With r2SCAN+rVV10, we obtain for Rb4PdSb4 (C2/m, No. 12) a density of 4.69 g/cm³, an energy above competing phases of 53 meV/atom and a cohesive energy of 2.62 eV/atom.